Calculated properties

Fr2I6NaTl (#225) was studied in r2SCAN+rVV10, where its E_f equals -1.1 eV/atom.